We ran WC on GeLuNbO8Si in I-4m2, no. 119 (remark: doubtful: it includes the strain energy of another functional's geometry) and found that its ΔE_mix vs. I-4m2 LuSi2NbO8 and I-4m2 LuGe2NbO8 is 0.726 meV/atom.